compound & case & theory & Wiberg index for the iridium–chlorine bond \\
\hline
[IrCl6]³⁻ anion in water & octahedral, S = 0 & ωB97M-V/SMD//B3LYP-D4 with no outer waters & 0.45 \\